Formula & System & Theory & Remark & Transition-state energy relative to the separated reactants [eV] & ΔE‡ shift of the TS level by the inhibitor (inhibited − uninhibited, best site on each) [eV] \\
\hline
amorphous SiO$_2$ surface with an OH density of 4.1 nm⁻² & reaction O-H* + HfCp(NMe2)3 → O-Hf(C5H5)(NMe2)2* + HNMe2 (HfCp(NMe2)3 = (cyclopentadienyl)tris(dimethylamido)hafnium) at a full inhibitor layer of benzotriazole (bound by benzotriazole + OH* → C6H4N3* + H2O; 2.1 per nm²), less one molecule per cell,, 1.45 nm² supercell & r²SCAN+rVV10 & not checked against measurements; from a constrained structure, not a true saddle; one patch of a glass that a learned potential made; the reference layer relaxed to a lower form; the slab has a lower form & -1.01 & 0.58 \\